monoclinic CsNiC3N3S3 [P21/c] by HSE06 => unit-cell edge length a 5.597 Å, unit-cell parameter b 13.85 Å, unit-cell parameter c 13.39 Å
rhombohedral MgPb3S4 [R-3m] by HSE06 => unit-cell edge length a 4.072 Å, unit-cell parameter c 40.56 Å, crystallographic density Dx 6.622 g cm⁻³, average nearest-neighbor distance 2.863 Å, min. internuclear distance 2.718 Å